First-principles data

Task: estimate the DFT (r2SCAN) result for intermetallic Ta3NbV(100) [C2/m, #12] (6.6 Å film).
Answer: γ_surf 2.77 J m⁻²

Task: estimate the r²SCAN+D3(BJ) result for a (110) slab of Y2ScInN4 (yttrium scandium indium nitride) [Pmm2, #25] (8.4 Å film).
Answer: γ_surf 2.52 J m⁻²

Task: estimate the r²SCAN+D3(BJ)+SOC result for the (010) surface of Ga4P3Sb [Cm] (7.9 Å film) (remark: doubtful: it includes the strain energy of another functional's geometry).
Answer: γ_surf 0.85 J m⁻²

Q: What does BEEF-vdW give for the (10-11) surface of Au5In2Sb2 [P-3m1] (13.7 Å film) (remark: doubtful: it includes the strain energy of another functional's geometry)?
A: The γ_surf is 0.40 J m⁻².

Task: estimate the EAM (force field) result for the (11-20) surface of CoPt2Ni3 [P3m1] (5.3 Å film).
Answer: γ_surf 2.41 J m⁻²

Task: estimate the PET-OMat-S (machine-learned potential) result for the (110) surface of InSnBi [F-43m] (5.2 Å film).
Answer: γ_surf 0.22 J m⁻²

Task: estimate the DFT (r2SCAN) result for a (10-10) slab of ZrPtSi (zirconium platinum silicide) [P-62m, #189] (15.1 Å film).
Answer: γ_surf 2.14 J m⁻²

Task: estimate the hybrid DFT (HSE06) result for Sc6GeTe5(010) [C2/m, #12] (12.2 Å film) (remark: doubtful: it includes the strain energy of another functional's geometry).
Answer: γ_surf 0.60 J m⁻²

Q: What does optB86b-vdW give for the (010) surface of Pu [Fddd] (9.7 Å film) (remark: doubtful: it includes the strain energy of another functional's geometry)?
A: The γ_surf is 2.48 J m⁻².

Task: estimate the DFT (LDA) result for intermetallic Cu7Al3(100) [C2/m, #12] (6.4 Å film) (remark: doubtful: it includes the strain energy of another functional's geometry).
Answer: γ_surf 1.88 J m⁻²

Task: estimate the DFT-PBEsol result for a (010) slab of La3Ga3Ge (lanthanum gallium germanide) [Imm2, #44] (6.6 Å film).
Answer: γ_surf 1.24 J m⁻²

Q: What does hybrid DFT (HSE06) give for a (110) slab of Zr4TiC5 (zirconium titanium carbide) [I4/mmm, #139] (9.2 Å film) (remark: doubtful: it includes the strain energy of another functional's geometry)?
A: The γ_surf is 1.66 J m⁻².

Q: What does DFT (r2SCAN) give for a (010) slab of GdO2 (gadolinium oxide) [C2/m, #12] (5.8 Å film)?
A: The γ_surf is 1.38 J m⁻².

Task: estimate the DFT-PBEsol result for a (010) slab of TaV5C6 (tantalum vanadium carbide) [C2/m, #12] (8.9 Å film).
Answer: γ_surf 3.33 J m⁻²

Task: estimate the hybrid DFT (HSE06) result for intermetallic RhPd5(110) [P4/mmm, #123] (7.7 Å film) (remark: doubtful: it includes the strain energy of another functional's geometry).
Answer: γ_surf 1.68 J m⁻²

Task: estimate the DFT-PBEsol result for a (001) slab of KAlS2 (potassium aluminum sulfide) [C2/c, #15] (5.1 Å film) (remark: doubtful: the cells may differ in a second way, such as a distortion that only some of them made, so their differences needn't come from the stated change).
Answer: γ_surf 0.26 J m⁻²